formula, functional, remark, thermochemical threshold energy at 0 K [eV]
gas-phase dissociative ionization e⁻ + GaH2(OSiMe3) → GaH2⁺ + OSiMe3 + 2 e⁻, CCSD(T)//ωB97X-D3(BJ), not checked against measurements, 11.92